{"compound": "RuMo7(P2O7)8", "space_group": "P-1", "method": "r²SCAN+U", "bulk modulus K [GPa]": 63}
{"compound": "LaNi5Zn7", "space_group": "Imm2", "method": "DFT-r2SCAN", "bulk modulus K [GPa]": 124}
{"compound": "zinc-blende ZnS", "space_group": "F-43m", "method": "DFT-r2SCAN", "bulk modulus K [GPa]": 78, "measured": "bulk modulus 76.6 GPa (β)"}
{"compound": "La3ScO6", "space_group": "R-3", "method": "DFT-r2SCAN", "bulk modulus K [GPa]": 128}
{"compound": "Ti4O", "space_group": "R-3", "method": "DFT-r2SCAN", "bulk modulus K [GPa]": 153}
{"compound": "Ge5Te7", "space_group": "C2/m", "method": "r²SCAN+rVV10", "bulk modulus K [GPa]": 30}
{"compound": "Zr6ZnN", "space_group": "P-1", "method": "DFT-r2SCAN", "bulk modulus K [GPa]": 107}
{"compound": "Ca3Pd6Sn5", "space_group": "Pmmn", "method": "DFT-r2SCAN", "bulk modulus K [GPa]": 89}
{"compound": "SmFeSi", "space_group": "P4/nmm", "method": "DFT-r2SCAN", "bulk modulus K [GPa]": 85}
{"compound": "Cs2Ag2TiTe4", "space_group": "C222", "method": "r²SCAN+rVV10", "bulk modulus K [GPa]": 23}
{"compound": "Ta4SiC2", "space_group": "P6_3/mmc", "method": "DFT-r2SCAN", "bulk modulus K [GPa]": 254}
{"compound": "CaMnCl4", "space_group": "I4_1/a", "method": "r²SCAN+U+rVV10", "bulk modulus K [GPa]": 42}